Calculated properties

Crystal  Symmetry  Functional  X-ray absorption cross section at the first maximum of the nitrogen K edge from the Bethe–Salpeter equation [Mb]
GeN2S2O8F6  P2_1/c, No. 14  the Bethe-Salpeter equation for an X-ray absorption spectrum (on r²SCAN's bands)  14.35